Calculated properties

[r2SCAN+D3(BJ)] K3NaTe4O10 (space group Pm): hole mass (harmonic mean over directions) = 2.723 m_e
[r²SCAN] BaCdS2O8 (space group R-3) (remark: doubtful): hole mass (harmonic mean over directions) = 3.586 m_e
[GGA-PBEsol] SrNb2O6 (space group P-31m) (remark: doubtful): hole mass (harmonic mean over directions) = 3.487 m_e
[MVS] YScIn2N4 (space group R-3m): hole mass (harmonic mean over directions) = 0.642 m_e